Simulation summary

Q: What does DFT (r2SCAN) give for Y2PdPt3In2 (space group P3m1)?
A: The E_form is -1.0 eV per atom.

Task: estimate the DFT (r2SCAN) result for Ba2Zn4GaSi3 (space group P-4m2).
Answer: E_form -0.3 eV per atom